Calculations on the band of the Ge-H stretch of GeH bonded to three Si (one mode per cell) at the reacting site before the step H* + H* → H2(g) (at two bonded surface atoms (Si-H and Ge-H)) on (110)-oriented Si with H surface termination (1.3 nm² supercell) with rev-vdW-DF2 (remark: not checked against measurements) yield an out-of-plane IR intensity per cell of 15 km/mol.
With PBEsol, we obtain for the band of the symmetric C-H stretch of CH2 bonded to C and N (one mode per cell) at the reacting site after the step O-H* + O-Hf(NEtMe)3* → (O)2Hf(NEtMe)2* + HNEtMe (earlier: Hf(NEtMe)4 binds at O-H and loses NEtMe as HNEtMe) on amorphous SiO2 with 4.1 OH per nm² (1.5 nm² cell) (remark: not checked against measurements; one small patch, and a learned potential made the glass; the product may have lower forms) an out-of-plane IR intensity per cell of 11 km/mol.